- ordered Ba0.2Ca0.8Se (C2/m), electron carriers: r2SCAN+SOC Seebeck coefficient at 600 K (doping 1e+18 per cm³) -587 μV/K, Seebeck coefficient at 600 K (doping 1e+19 per cm³) -390 μV/K, Seebeck coefficient at 600 K (doping 1e+20 per cm³) -201 μV/K, Seebeck coefficient at 600 K (doping 1e+21 per cm³) -58 μV/K
- MnO4V (Imma): r2SCAN+U isochoric specific heat at 298 K 0.634 J/(g K)
- AsCaP2 (P-1), temp. 600 K: r2SCAN median free path (heat carriers) 14 nm, median speed (heat carriers) 3.0 km/s, median lifetime (heat carriers) 4.3 ps
- Ge3Hf5 (P6_3/mcm), temp. 300 K: r2SCAN frequency below which heat is carried (50%) 57 cm-1, frequency below which heat is carried (90%) 140 cm-1